First-principles data

| Formula | Symmetry | System | Method | Result | observed |
|---|---|---|---|---|---|
| YN | P-6m2 | - | DFT (PBE) | density 5.744 g/cm³; mean distance to the nearest neighbour 2.466 Å; lattice constant a 3.355 Å; lattice constant c 3.053 Å; shortest distance from Y to another atom 2.466 Å | YN (cubic, Fm-3m): density = 5.9 g/cm³ (theoretical (fully dense) density) |
| SnSi11 | Cm | - | r2SCAN meta-GGA | shortest distance from Sn to its first shell of neighbours 2.522 Å; longest distance from Sn to its first shell of neighbours 2.577 Å | - |
| Sb2PClI2 | Pmc21 | - | HSE06@PBE | calculated band gap 0.9 eV | - |
| ordered Cd0.5Zn0.5S | P3m1 | - | DFT (PBEsol) | elastic constant C33 128.6 GPa; elastic constant C44 19.72 GPa; Poisson's ratio (Hill average) 0.346; longitudinal speed of sound in a polycrystal 4.633 km/s; transverse speed of sound in a polycrystal 2.248 km/s; elastic Debye temperature 268.8 K | - |
| K2SbNbO6 | Pm | applied [100]–[010] shear of +1.5% | r2SCAN+rVV10 | hole mass (harmonic mean over directions) 1.260 m_e | - |
| ordered Sn0.5Ge0.25Si0.25O2 | Cmmm | -2.4% [001] uniaxial strain | DFT (PBEsol) | static permittivity 13 | - |
| ordered Sn0.5Ge0.5O2 | P21/c | biaxial ε_∥ = +1%, (001) plane | MACE-MPA-0 (machine-learned potential) | volume 11 Å³/atom | - |
| KNa2PS4 | I-42m | - | MACE-MPA-0 (machine-learned potential) | lowest optical phonon at the zone centre (negative if imaginary) 66.66 cm⁻¹ | - |